Computed values

- BaZn2P2 in P-3m1: PET-OMAD-S (machine-learned potential) shear modulus (VRH average) 39.83 GPa, Hill Young's modulus EH 98.50 GPa, elastic constant C11 120.7 GPa, elastic constant C12 25.53 GPa, elastic constant C13 36.58 GPa, elastic constant C33 122.7 GPa
- V8CrTa in C2/m: MACE-MPA-0 (machine-learned potential) shear modulus (VRH average) 39.42 GPa, Hill Young's modulus EH 110.5 GPa, ν_VRH 0.401, isotropic aggregate VP 5.545 km s⁻¹, vt (polycrystal) 2.250 km s⁻¹, Debye temperature from elastic constants 317.3 K
- Ag3BiO4 in P-43m: MACE-MPA-0 (machine-learned potential) shear modulus (VRH average) 9.40 GPa, Hill Young's modulus EH 26.84 GPa, elastic constant C11 72.26 GPa, elastic constant C12 57.00 GPa, elastic constant C44 10.80 GPa, ν_VRH 0.428
- Zn2LaSrSi2 in No. 164: SevenNet-l3i5 (machine-learned potential) shear modulus (VRH average) 26.64 GPa, Hill Young's modulus EH 69.11 GPa, elastic constant C11 114.2 GPa, elastic constant C12 45.48 GPa, elastic constant C13 36.97 GPa, elastic constant C33 65.92 GPa
- CdMgSe2 in No. 123: MACE-MPA-0 (machine-learned potential) shear modulus (VRH average) 31.97 GPa, Hill Young's modulus EH 81.91 GPa, elastic constant C11 107.3 GPa, elastic constant C12 43.39 GPa, elastic constant C13 38.53 GPa, elastic constant C33 105.9 GPa
- scandium(III) selenide in No. 62: rev-vdW-DF2 shear modulus (VRH average) 39.76 GPa, Hill Young's modulus EH 101.9 GPa, median of the energy distribution of optical transitions 3.127 eV, ν_VRH 0.281, isotropic aggregate VP 5.018 km s⁻¹
- 2H-MoSSe in P63mc: rev-vdW-DF2 shear modulus (VRH average) 39.10 GPa, Hill Young's modulus EH 93.68 GPa, elastic constant C11 175.9 GPa, elastic constant C12 5.99 GPa, elastic constant C13 25.10 GPa, elastic constant C33 54.95 GPa
- Sc4C in No. 64: SevenNet-0 (machine-learned potential) shear modulus (VRH average) 21.10 GPa, Hill Young's modulus EH 56.93 GPa, ν_VRH 0.349, isotropic aggregate VP 5.429 km s⁻¹, vt (polycrystal) 2.615 km s⁻¹, Debye temperature from elastic constants 319.0 K
- AgPd8 in No. 139: EAM (force field) shear modulus (VRH average) 45.93 GPa, Hill Young's modulus EH 127.2 GPa, elastic constant C11 257.8 GPa, elastic constant C12 125.2 GPa, elastic constant C13 165.8 GPa, elastic constant C33 219.3 GPa
- Sn4SSe2Te in No. 123, using the Pb4SSe2Te cell parameters: SG4 shear modulus (VRH average) 13.15 GPa, Hill Young's modulus EH 35.36 GPa, elastic constant C11 70.16 GPa, elastic constant C12 39.74 GPa, elastic constant C13 5.75 GPa, elastic constant C33 98.02 GPa
- Sc4CaBaO8 in No. 216: SevenNet-0 (machine-learned potential) shear modulus (VRH average) 32.02 GPa, Hill Young's modulus EH 88.41 GPa, elastic constant C11 146.4 GPa, elastic constant C12 111.7 GPa, elastic constant C44 48.27 GPa, ν_VRH 0.381
- Mo2RhNi in P4/mmm: MACE-MPA-0 (machine-learned potential) shear modulus (VRH average) 116.0 GPa, Hill Young's modulus EH 303.6 GPa, elastic constant C11 431.9 GPa, elastic constant C12 183.3 GPa, elastic constant C13 194.4 GPa, elastic constant C33 378.6 GPa
- ZnHg2Cd2Te5 in No. 119: MACE-MPA-0 (machine-learned potential) shear modulus (VRH average) 14.08 GPa, Hill Young's modulus EH 37.46 GPa, elastic constant C11 59.74 GPa, elastic constant C12 17.91 GPa, elastic constant C13 31.51 GPa, elastic constant C33 49.45 GPa
- iron(II) molybdate in No. 63: PET-OMat-S (machine-learned potential) shear modulus (VRH average) 28.57 GPa, Hill Young's modulus EH 72.45 GPa, ν_VRH 0.268, isotropic aggregate VP 4.655 km s⁻¹, vt (polycrystal) 2.622 km s⁻¹, Debye temperature from elastic constants 357.2 K
- Ga3AlBAs5 in R3m: PET-OMAD-S (machine-learned potential) shear modulus (VRH average) 40.92 GPa, Hill Young's modulus EH 103.6 GPa, elastic constant C11 130.6 GPa, elastic constant C12 47.31 GPa, elastic constant C13 37.63 GPa, elastic constant C33 157.2 GPa
- CuAlW in No. 107: PET-OMat-S (machine-learned potential) shear modulus (VRH average) 67.14 GPa, Hill Young's modulus EH 178.2 GPa, elastic constant C11 335.2 GPa, elastic constant C12 70.67 GPa, elastic constant C13 142.8 GPa, elastic constant C33 189.4 GPa